With PBEsol, we obtain for N substituting for O in Zr2O (space group P-3m1) (1 in 9) a substitution energy E_sub of 1.43 eV.
Calculations on Ag substituting for Ti (site 1 of 2) in D024 TiPt3 (space group P63/mmc) (1 in 8) with BEEF-vdW (remark: doubtful: it includes the strain energy of another functional's geometry) yield a substitution energy E_sub of 3.78 eV.
With BEEF-vdW, we obtain for O substituting for N (site 2 of 2) in Sc5ZrN6 (space group C2/m) (1 in 18) (remark: doubtful: it includes the strain energy of another functional's geometry) a substitution energy E_sub of -2.46 eV.
Calculations on Al on the Ge site (6-fold site) in BaGe7P12 (space group R-3) (sublattice concentration 1/14) with r2SCAN+SOC (remark: doubtful) yield a substitution energy E_sub of -0.75 eV.
With PBEsol, we obtain for In substituting for Cd (next to 4 Te) in Cd3Hg2STe4 (space group P1) (1 in 9) (remark: doubtful) a substitution energy E_sub of 0.63 eV.
Calculations on Au on the Al site in rhombohedral perovskite BiAlO3 (sublattice concentration 1/8) with PBEsol yield a substitution energy E_sub of 10.01 eV.
With PET-OMat-S (machine-learned potential), we obtain for Pd substituting for Pt in Pt3In2 (space group P63/mmc) (1 in 24) a substitution energy E_sub of -0.06 eV.
With HSE06, we obtain for Ca substituting for Mo in MoP (space group P3m1) (1 in 18) (remark: doubtful: it includes the strain energy of another functional's geometry) a substitution energy E_sub of 2.06 eV.
Calculations on Te on the S site (site 2 of 6) in Cd7S6Se (space group R3m) (sublattice concentration 1/18) with WC (remark: doubtful: it includes the strain energy of another functional's geometry) yield a substitution energy E_sub of 0.72 eV.
With HSE06, we obtain for Y substituting for In (11-fold site) in Pd2In3 (space group P-3m1) (1 in 18) a substitution energy E_sub of -0.56 eV.
With PET-OMAD-S (machine-learned potential), we obtain for Bi on the Cu site in roquesite (copper indium disulfide) (sublattice concentration 1/8) a substitution energy E_sub of 2.12 eV.
Calculations on As on the Bi site in anti-K2NiF4-type Ca4Bi2O (sublattice concentration 1/10) with N12 (remark: doubtful: it includes the strain energy of another functional's geometry) yield a substitution energy E_sub of -0.51 eV.
Calculations on Sb on the Te site (next to 1 Cd and 3 Zn) in Cd3HgZn2Te6 (space group Pm) (sublattice concentration 1/12) with r2SCAN yield a substitution energy E_sub of 1.61 eV.
With PET-OMat-S (machine-learned potential), we obtain for Mn substituting for Mg in MgTiFe4 (space group F-43m) (1 in 4) a substitution energy E_sub of 0.14 eV.
Calculations on Hf on the Pt site in damiaoite (PtIn2) (sublattice concentration 1/8) with r2SCAN yield a substitution energy E_sub of 3.40 eV.
With PET-OMat-S (machine-learned potential), we obtain for Cs on the K site in KBrF6 (potassium hexafluorobromate(V)) (space group R-3m) (sublattice concentration 1/8) a substitution energy E_sub of -0.16 eV.
With PBEsol, we obtain for V substituting for Ti (site 1 of 2) in Ti3C2O (space group C2/m) (1 in 18) a substitution energy E_sub of 1.14 eV.
Calculations on Re on the W site in TiNbWAl5 (space group P4/mmm) (sublattice concentration 1/4) with MACE-MPA-0 (machine-learned potential) yield a substitution energy E_sub of -0.04 eV.
With LDA, we obtain for Al on the Mg site in MgWRh6 (space group P4/mmm) (sublattice concentration 1/4) (remark: doubtful: it includes the strain energy of another functional's geometry) a substitution energy E_sub of -1.15 eV.
Calculations on Hf substituting for La in BaLa2RuO6 (space group R-3) (1 in 8) with r2SCAN (remark: doubtful: it includes the strain energy of another functional's geometry) yield a substitution energy E_sub of -0.08 eV.
Calculations on Ag substituting for Ir (11-fold site) in Mg2Ta2Ir3 (space group R-3m) (1 in 12) with PET-MAD-S 1.6 (machine-learned potential) yield a substitution energy E_sub of 2.60 eV.
With PET-OMat-S (machine-learned potential), we obtain for Al on the Ga site in Sr2Ni9Ga (space group Cmmm) (sublattice concentration 1/4) a substitution energy E_sub of -0.14 eV.
Calculations on Cl on the As site in cubic indium monoarsenide (space group F-43m) (sublattice concentration 1/16) with PBEsol (remark: doubtful) yield a substitution energy E_sub of 0.57 eV.
Calculations on B on the Ge site (site 2 of 4) in SnGe5 (space group C2221) (sublattice concentration 1/20) with r2SCAN yield a substitution energy E_sub of 1.01 eV.